Calculated properties

With r²SCAN+rVV10, we obtain for YZn3GaBi4 (Pm, No. 6) a cell volume per atom of 25.6 Å³ per atom.
Calculations on Ca3CTe (C2/m) with r2SCAN yield a cell volume per atom of 31.0 Å³ per atom.